Simulation summary

Be₂K₂Na₄O₅ (#136), hole-type charge carriers by r2SCAN with spin–orbit coupling (remark: The holes are so heavy that they may hop rather than move in bands, which the calculation assumes) → thermopower S with 1e+18 carriers/cm³ at room temperature 806 μV/K, thermopower S with 1e+19 carriers/cm³ at room temperature 608 μV/K, thermopower S with 1e+20 carriers/cm³ at room temperature 409 μV/K, thermopower S with 1e+21 carriers/cm³ at room temperature 205 μV/K
B₅Ba₂LiO₁₀ (#11), 600 K by r²SCAN → cutoff frequency for 50% of the phonon heat transport 64 cm^-1, cutoff frequency for 90% of the phonon heat transport 702 cm^-1
cubic barium chloride (#225) by r2SCAN+rVV10 → enthalpy of formation -3.01 eV atom⁻¹; vs experimental value: BaCl2 (Pnma): formation enthalpy = -855 kJ/mol (298 K)
β-TeI (C2/m) by r2SCAN+rVV10 → frequency of the highest phonon mode 183 cm^-1, highest LO phonon frequency at Γ 177 cm^-1, ⟨ω_ph⟩ 83 cm^-1, Debye temperature from the mean phonon frequency 160 K, width of the largest phonon bandgap 0 cm^-1, vibrational energy at 0 K 15.5 meV/atom; vs experimental value: TeI (α, P-1): Debye temperature = 111 K (calorimetric, low-temperature limit, from 1.5 to 5 K)
Ag₂S₂SeTe (#9) by r2SCAN and r2SCAN+rVV10 → largest linear electro-optic coefficient 15.9 pm/V, maximum n³r 435 pm/V, largest electro-optic n³r normalised to the permittivity along the field 33.3 pm/V
BaSrSi4O4N4 (P1) by r²SCAN → ε_inf 3.38, phonon contribution to the static permittivity 7.34, refractive index 1.84, birefringence Δn 0.057, normal-incidence reflectivity from ε_∞ 0.087, electronic contribution to the polarizability 19.8 Å³ per formula unit
brannerite-type MgV2O6 (C2/m), electrons by HSE06 with spin–orbit coupling → thermopower S with 1e+18 carriers/cm³ at 900 K -877 μV/K, thermopower S with 1e+19 carriers/cm³ at 900 K -679 μV/K, thermopower S with 1e+20 carriers/cm³ at 900 K -480 μV/K, thermopower S with 1e+21 carriers/cm³ at 900 K -283 μV/K
Ca₂N₃Nb (#15), hole-type charge carriers by HSE06 with spin–orbit coupling → highest power factor normalised by the relaxation time at room temperature 4.3 ×10¹⁰ W/(m K² s), highest power factor normalised by the relaxation time at 600 K 12 ×10¹⁰ W/(m K² s), highest power factor normalised by the relaxation time at 900 K 21 ×10¹⁰ W/(m K² s)